alpha-Al2O3 (R-3c, No. 167), Pd hopping between interstitial positions, path: the lowest for long-range travel, charge +2 by HSE06 hybrid DFT (remark: a change of spin could lower the barrier; the supercell may bias an open shell's anisotropy; not checked against measurements) => lowest principal value of the saddle's elastic dipole less the ground state's orientation average (positive if it expands the crystal) -3.6 eV, middle principal value of the saddle's elastic dipole less the ground state's orientation average (positive if it expands the crystal) 7.6 eV, highest principal value of the saddle's elastic dipole less the ground state's orientation average (positive if it expands the crystal) 17.4 eV
gaseous Ge(vinyl)4, name: tetravinylgermane by G0W0@ωB97X-D3(BJ)//ωB97X-D3(BJ) => binding energy of occupied level 7 (counted from the highest, with levels of like energy grouped) 15.0 eV, binding energy of occupied level 8 (counted from the highest, with levels of like energy grouped) 15.6 eV, binding energy of occupied level 9 (counted from the highest, with levels of like energy grouped) 16.8 eV, binding energy of occupied level 10 (counted from the highest, with levels of like energy grouped) 18.7 eV, binding energy of occupied level 11 (counted from the highest, with levels of like energy grouped) 19.7 eV
cubic Y2O3 (Ia-3, No. 206), Va(Y), Y site surrounded by 6 O atoms averaging 2.28 Å away, m_tot(q = -1) = 0 μB, m_tot(q = -2) = 1 μB, q = -1 not in its ground-state configuration by HISS (remark: one charge is never the lowest (negative U); a lower electronic state was found; one charge would lose its carrier to a band; the host also self-traps holes; such barriers missed their lab check, and real ones can be far lower) => classical capture barrier from the configuration-coordinate curves (hole capture at charge -2) 0.64 eV
amorphous multicomponent oxide with In, Ga and Zn cations in a mole ratio of 2:1:3, O atom (bonded to 2 In and 2 Zn; 2.58 Å from the defect) at an O vacancy holding one H (charge -1; as H on metal; the missing O was bonded to 3 In and 1 Zn; nearest metals In at 2.0 Å, In at 2.1 Å, Zn at 2.4 Å, Zn at 3.2 Å and Zn at 3.2 Å) by HSE06 on r²SCAN geometries (remark: such values missed their lab check; a learned potential made the glass; it may ionize in a larger cell; metals trap two of the electrons, and in HSE06 such forms are almost never as stable as charge +1; includes a lasting rearrangement of the glass) => quadrupole coupling C_Q of ¹⁷O -3.78 MHz
reaction Al(N(CH3)2)(CH3)2* → Al(N(CH3)2)(CH3)* + CH3* on Al-terminated D023-ZrAl3(110) by harmonic transition-state theory on rev-vdW-DF2 (remark: this method missed its lab check on barriers; no saddle, as the path falls straight to the products) => log10 of the forward rate constant in s⁻¹ (200 °C) 13.0, log10 of the forward rate constant in s⁻¹ (300 °C) 13.1, log10 of the forward rate constant in s⁻¹ (400 °C) 13.1, log10 of the backward rate constant in s⁻¹ (300 °C, per site at unit coverages) 10.3, log10 of the reaction probability per collision from the gas (300 °C) 0.0
a single Pd adatom at a close-packed step of Au(100) by transition-state theory on PBEsol with r²SCAN+rVV10's prefactor (remark: the same calculation in r2SCAN+rVV10 missed its lab check on barriers) => rate per path of hopping along the step's foot (25 °C) 1300 s⁻¹, rate per path of hopping along the step's foot (100 °C) 100000 s⁻¹, rate per path of hopping along the step's foot (250 °C) 1.5e+07 s⁻¹, rate per path of hopping along the step's foot (400 °C) 2.4e+08 s⁻¹
ZrSi2 (Cmcm, No. 63), Cd in solid solution, chemical potentials bounded by the elemental phases or spontaneous vacancy formation, competing compounds not considered by r2SCAN meta-GGA (remark: not checked against measurements) => equilibrium activation energy of diffusion as an interstitial, from its most stable site (Zr-rich) 4.94 eV, equilibrium activation energy of diffusion as an interstitial, from its most stable site (Si-rich) 4.15 eV
SiC (P6_3mc, No. 186), substitutional Sn on the Si site at the C core of the vacancy Frank partial, 4H polytype, b = 1/4[0001], u = ⟨11-20⟩, stacking-fault plane (0001), lowest-energy core model found, linear defect density 1 per 12.3 Å by r2SCAN meta-GGA => distance from Sn to its nearest atom (at the core, charge 0) 2.09 Å, Löwdin charge of Sn (at the core, charge 0) 1.01 e, distance of its best site from the core's centre (charge 0) 2.5 Å, excess Voronoi volume of its best site in the clean core (charge 0) 10.4 %